DFT results

formula, space group, system, theory, result
ceria (cerium dioxide), Fm-3m, substitutional Be impurity at the Ce site (Be_Ce), DFT-r2SCAN, "distance from the Be atom to its nearest neighbour, O (charge +4) 1.57 Å; displacement of the Be atom from the lattice site (charge +4) 1.02 Å; distance from the Be atom to its nearest neighbour, O (charge +3) 1.60 Å; displacement of the Be atom from the lattice site (charge +3) 0.99 Å; distance from the Be atom to its nearest neighbour, O (charge +2) 1.62 Å; displacement of the Be atom from the lattice site (charge +2) 0.94 Å"
rhombohedral BTO, -, substitutional Be impurity at the Ba site (Be_Ba), DFT-r2SCAN, "distance from the Be atom to its nearest neighbour, O (charge +2) 1.55 Å; displacement of the Be atom from the lattice site (charge +2) 1.44 Å; distance from the Be atom to its nearest neighbour, O (charge 0) 1.58 Å; displacement of the Be atom from the lattice site (charge 0) 1.53 Å"